Q: What does PBEsol give for tetragonal Ti2NbCN2 (space group I4mm)?
A: The average DOS within approximately ±0.2 eV of the Fermi level is 0.312 states/eV per atom.

Task: estimate the r2SCAN result for a (101) slab of Zr2TiZn3 (parent-cubic {310} orientation, thickness of about 12 Å, with replacement of the outermost zinc by copper) (remark: doubtful: the cells may be in different spin or electronic states, so their differences needn't come from the stated change).
Answer: average DOS within approximately ±0.2 eV of the Fermi level 0.626 states/eV per atom

Task: estimate the PBEsol result for a (001) slab of BaIrAs2 (around 11 Å in thickness, indices relative to the ordered structure's axes, outermost Ir exchanged for Co).
Answer: average DOS within approximately ±0.2 eV of the Fermi level 0.665 states/eV per atom

Q: What does PBEsol give for a (101) slab of PtGaSi (around 10 Å in thickness, indices relative to the ordered structure's axes, outermost Ga exchanged for Sn) (remark: doubtful)?
A: The average DOS within approximately ±0.2 eV of the Fermi level is 0.271 states/eV per atom.

Task: estimate the r2SCAN result for the (110) surface of Nb4VC5 (space group C2/m) (8.8 Å film).
Answer: average DOS within approximately ±0.2 eV of the Fermi level 0.407 states/eV per atom

Q: What does r2SCAN give for the (100) surface of SrAu2Zn2 (space group I4/mmm) (6.3 Å film) (remark: doubtful)?
A: The average DOS within approximately ±0.2 eV of the Fermi level is 0.376 states/eV per atom.

Q: What does r2SCAN give for the rhombohedral CoNi2Cu(11-20) surface (space group R-3m) (film 3.7 angstroms in thickness)?
A: The average DOS within approximately ±0.2 eV of the Fermi level is 0.851 states/eV per atom, the spin polarization around the Fermi energy is -65.28 % and the largest single-site spin moment (m_max) is 2.156 μ_B.

Q: What does SCAN+rVV10 give for rhombohedral Ca2Y2Au3 (space group R-3m)?
A: The average DOS within approximately ±0.2 eV of the Fermi level is 0.684 states/eV per atom.

Task: estimate the HISS result for the (001) surface of HfZrCuSi4 (space group Cmcm) (3.7 Å film).
Answer: average DOS within approximately ±0.2 eV of the Fermi level 0.305 states/eV per atom

Task: estimate the HSEsol result for the tetragonal FeZn2(001) surface (space group I41/amd) (film 10.9 angstroms in thickness).
Answer: average DOS within approximately ±0.2 eV of the Fermi level 0.260 states/eV per atom, spin polarization around the Fermi energy 6.26 % and largest single-site spin moment (m_max) 3.003 μ_B

Task: estimate the r2SCAN result for the hexagonal Y2RhGa3(10-10) surface (space group P63/mmc) (film 14.2 angstroms in thickness).
Answer: average DOS within approximately ±0.2 eV of the Fermi level 0.432 states/eV per atom

Task: estimate the HISS result for the hexagonal Ti3Cu4Ge2(10-10) surface (space group P-62m) (film 5.3 angstroms in thickness).
Answer: average DOS within approximately ±0.2 eV of the Fermi level 0.533 states/eV per atom